Calculated properties

| Formula | Space group | Functional | ε_inf |
|---|---|---|---|
| LaGdCuO4 | Pbcm | HSE06, on the structure from r2SCAN+U | 4.71 |